DFT results

clean Al(110) + 1.1 O/nm², recoil ejection of O from the surface, kick along the outward normal to the O atom, which has 3 O-Al bonds to the surface and is outermost, 0.90 nm² cell at 0 K, one trajectory after a recoil of 9.075 eV by r2SCAN molecular dynamics → force pulling the O back (at 5.24 fs) 3.15 eV/Å, force pulling the O back (at 10.98 fs) 4.32 eV/Å, force pulling the O back (at 16.57 fs) 4.20 eV/Å, force pulling the O back (at 24.68 fs) 2.16 eV/Å, force pulling the O back (at 34.31 fs) 1.60 eV/Å, force pulling the O back (at 47.81 fs) 1.06 eV/Å